{"compound": "Al(CH3CH(CH2)CH3)3F adsorbed on Al/Ru-terminated RuAl(110)", "method": "rev-vdW-DF2", "remark": "this method missed its lab check", "E_f (vs. Al(s), CH4(g), HF(g), H2(g)) [eV]": 4.51}
{"compound": "CF3C(O)2CC(CF3)O_ads on iridium (100)", "method": "RPBE//rev-vdW-DF2", "remark": "the same calculation in rev-vdW-DF2 missed its lab check", "formation energy ΔE_f with respect to gaseous H2O, CH4, HF and H2 [eV]": 12.98}
{"compound": "Cu(P(CH3)3)Cp adsorbed on Al/Cu-terminated θ-CuAl2(101)", "method": "optB88-vdW//rev-vdW-DF2", "remark": "the same calculation in rev-vdW-DF2 missed its lab check; a bond is so stretched that an adsorbate may be little more than its pieces; some starts fell apart, so it may be short-lived", "formation energy (against Cu(P(CH3)3)Cp(g)) [eV]": -1.87, "E_f (vs. Cu(s), CH4(g), PH3(g), H2(g)) [eV]": 5.83}
{"compound": "oxygen vacancy near the HfO2/GaAs(110) interface", "system": "4.2 Å into the amorphous HfO2 from interface 1, the upper (110) face of GaAs against HfO2, at a site bonded to 4 Hf, Fermi level at the VBM of GaAs, against O2 molecules", "method": "HISS", "remark": "one site in one model; includes a wider rearrangement of the stack; not checked against measurements", "E^f (q = 0) [eV]": 6.58, "E^f (q = -1) [eV]": 8.19}
{"compound": "CH2CH2I(ads) on CO-precovered Rh(111) with a CO areal density of 9.9 × 10^14 cm⁻²", "system": "A = 1.01 nm²", "method": "r2SCAN+rVV10//rev-vdW-DF2", "remark": "the same calculation in rev-vdW-DF2 missed its lab check on clean surfaces; the slab's lower magnetic state isn't used", "reaction energy to form it from the gases CH4, HI and H2 [eV]": 1.37}
{"compound": "AlCp adsorbed on Al-terminated Ni2Al3(10-11)", "method": "optB88-vdW//rev-vdW-DF2", "remark": "the same calculation in rev-vdW-DF2 missed its lab check", "formation energy (against AlCp(g)) [eV]": -1.69, "formation energy relative to Al(s), CH4(g) and H2(g) [eV]": 4.90}
{"compound": "O at an interstitial site near the interface between (11-20)-oriented 4H-SiC and its SiO2 overlayer", "system": "1.1 Å into the 4H-SiC from interface 2, bonded to 2 Si at charge 0, bonded to 2 Si at charge -2, Fermi level at the VBM of 4H-SiC, against O2 molecules", "method": "HISS", "remark": "one site in one model; the defect moves or rebonds away from this site; not checked against measurements", "E^f (q = 0) [eV]": 0.42}
{"compound": "interstitial Ga near the interface of amorphous SiO2 on amorphous InGaZnO4 (model 2)", "system": "0.9 Å into the amorphous InGaZnO4 from interface 2, bonded to 5 O at charge +3, bonded to 3 O + 1 Si at charge +1, Fermi level at the VBM of amorphous InGaZnO4, against α-Ga", "method": "HISS", "remark": "one site in one model; not converged with the cell's size; an unsure charge correction; a hybrid's energy for a metal is a doubtful reference; not checked against measurements", "E^f (q = +3) [eV]": -9.35}
{"compound": "O_i in a-In2O3", "system": "at a site where it sits at charge 0 as a peroxide ion, one O bonded to In at 2.15 and 2.40 Å, the other O to In at 2.20, 2.23 and 2.26 Å, E_F at the CBM, referenced to ½O2", "method": "HSE06 (relaxed in HSE06)", "remark": "a learned potential made the glass; not checked against measurements, and a related check on crystals missed; one site in one model", "defect formation energy E^f[X^q] for q = -2 [eV]": -0.13}
{"compound": "adsorbed H atom on I-precovered Ru(0001), I precoverage 4.9 × 10¹⁴ cm⁻²", "system": "A = 1.02 nm²", "method": "RPBE//rev-vdW-DF2", "remark": "the same calculation in rev-vdW-DF2 missed its lab check on clean surfaces", "formation energy w.r.t. H2 gas [eV]": -0.18, "change in adsorption energy relative to the clean surface (positive = weaker binding) [eV]": 0.29}
{"compound": "O vacancy near the a-Al2O3/ZnO(11-20) interface", "system": "depth 5.3 Å in a-Al2O3 from interface 1, 3-fold Al-coordinated site, E_F = E_V(ZnO), O2 molecule as reference", "method": "HSE06 hybrid DFT", "remark": "one site in one model; not checked against measurements", "E^f (q = 0) [eV]": 6.14}
{"compound": "As-site O near the Al2O3/In0.5Ga0.5As(001) interface with arsenic-terminated In0.5Ga0.5As", "system": "4.4 Å into the In0.5Ga0.5As from interface 1, the upper As-terminated (001) face of In0.5Ga0.5As against Al2O3, at a site bonded to 2 Ga + 2 In, Fermi level at the VBM of In0.5Ga0.5As, against O2 molecules and grey As", "method": "HISS", "remark": "one site in one model; not checked against measurements", "E^f (q = +1) [eV]": -0.64, "E^f (q = 0) [eV]": 0.15}